r2SCAN+rVV10 run on Ba2ThMg2Bi4 [C2/m] finished: elastic constant (C44) = 19.1 GPa, elastic constant (C55) = 22.4 GPa, elastic constant (C66) = 26.6 GPa, elastic constant (C15) = 2.9 GPa, elastic constant (C25) = -1.4 GPa, elastic constant (C35) = 0.5 GPa
DFT-r2SCAN run on Ag3IrF6 [P21/c, no. 14] finished: elastic constant (C11) = 71.7 GPa, elastic constant (C12) = 72.2 GPa, elastic constant (C13) = 50.1 GPa, elastic constant (C22) = 84.1 GPa, elastic constant (C23) = 53.1 GPa, elastic constant (C33) = 56.4 GPa
DFT-r2SCAN run on Zr2O3 [Pnma, no. 62] finished: elastic constant (C11) = 458 GPa, elastic constant (C12) = 122 GPa, elastic constant (C13) = 151 GPa, elastic constant (C22) = 482 GPa, elastic constant (C23) = 135 GPa, elastic constant (C33) = 316 GPa
DFT-r2SCAN run on Sc2NbNi9 [P4/mmm] finished: elastic constant (C11) = 265 GPa, elastic constant (C12) = 146 GPa, elastic constant (C13) = 136 GPa, elastic constant (C33) = 266 GPa, elastic constant (C44) = 112 GPa, elastic constant (C66) = 114 GPa